Simulation summary

[DFT (PBEsol)] hydroxylated α-cristobalite SiO₂(101) (single silanols, 4.9 OH/nm²), band of the rock of CH3 bonded to In (mixed with the motion of the slab's own bonds; 3 modes per cell) at the reacting site after the step O-SiMe3* + InMe3 → O-InMe2* + SiMe4 (earlier: SiMe3(NMe2) binds at O-H and loses NMe2 as HNMe2), 1.6 nm² cell (remark: not checked against measurements; another conformer than in r2SCAN+rVV10; the product may have lower forms; less sure, as it couples to atoms that were held): per-cell infrared absorption intensity for light polarized normal to the surface = 73 km/mol